Q: What does r2SCAN+rVV10 give for Nd-doped polar orthorhombic ZrO2 (Pca2₁) with Nd on 6.25% of cation sites and charge-compensating vacancies on 1.56% of O sites (-2% biaxially strained (111) film, disorder represented by a single Zr30Nd2O63 SQS, concerted polarization flip, polar and spacer layers exchanging roles) (remark: this method missed its lab check; real films switch at far lower fields)?
A: The intrinsic coercive field from the path's steepest slope (forward) is 6.7 MV/cm and the intrinsic coercive field from the path's steepest slope (backward) is 3.7 MV/cm.